Calculated properties

Compound; Space group; measured; Theory; Remark; Result
Ta4FeP; P4/mcc; -; SevenNet-l3i5 (machine-learned potential); -; cell volume per atom 15.9 Å^3/atom
Mo7Ni; No. 10; -; PBEsol; -; "crystal density 10.26 g cm⁻³; average nearest-neighbor distance ⟨d_NN⟩ 2.647 Å; lattice parameter along the a axis 2.656 Å; b-axis lattice constant 8.739 Å; c 5.179 Å; β (conventional cell) 100.3 degrees"
tetragonal BiFeO3; -; BiFeO3 (perovskite): saturation moment per atom 0.01 μB (in a saturating field, 5 K, weak ferromagnetism of canted antiferromagnet, epitaxial film, SQUID magnetometry); LDA+U; -; total magnetic moment per atom 0.00 μ_B/atom
CdAl2Te4; No. 111; -; PBEsol; -; "softest optical mode frequency at q = 0 (negative if unstable) 48.50 cm-1; mean high-frequency relative permittivity 8.475; static refractive index n(0) averaged over directions 2.911"
MnHfSb2; No. 164; -; HSE12; -; cell volume per atom 24.3 Å^3/atom
C4H4Cl2; No. 2; -; HSE06+D3; -; "computed minimum vertical band gap 3.905 eV; harmonic average of the effective mass of holes over crystal directions 3.343 m_e"
Ca2MgO3; No. 164; -; MACE-MPA-0 (machine-learned potential); -; "elastic constant C44 78.55 GPa; Poisson's ratio ν_H in the Hill approximation 0.231; polycrystalline longitudinal sound velocity 8.008 km/s; shear sound speed (polycrystalline) 4.737 km/s; θ_D^el 671.8 K"
Na3VTe4; No. 160; -; MACE-MPA-0+D3(BJ) (machine-learned potential); -; "elastic constant C44 3.98 GPa; Poisson's ratio ν_H in the Hill approximation 0.438; polycrystalline longitudinal sound velocity 2.333 km/s; shear sound speed (polycrystalline) 0.775 km/s; θ_D^el 85.68 K"
CaPdPO6; No. 149; -; HISS; -; computed energy band gap 0.00 eV
BaLaFeRuO6; No. 82; -; PBEsol; doubtful: a missing or small moment may come from starting with too little spin, or none; total magnetic moment per atom 0.43 μ_B/atom
Ti2Cd3; Fdd2; -; r²SCAN; -; total magnetic moment per atom 0.58 μ_B/atom
CoAg2Cu3Sn6; No. 156; -; HSE06; -; computed energy band gap 0.00 eV